Computed values

CdXeF10B2 (P2_1/c, No. 14) was studied in r2SCAN+rVV10, where its first-order pressure coefficient of the electronic gap equals -31.4 meV/GPa, its computed dE_g/d ln V equals 0.77 eV, its computed hydrostatic deformation potential of the lowest direct gap (dE/d ln V) equals 0.79 eV and its bulk modulus equals 24.7 GPa.